hexagonal ordered Cs2NaP0.5As0.5 in P-6m2; r²SCAN+SOC (remark: doubtful); hole effective mass m_h* harmonically averaged over directions: 2.591 m0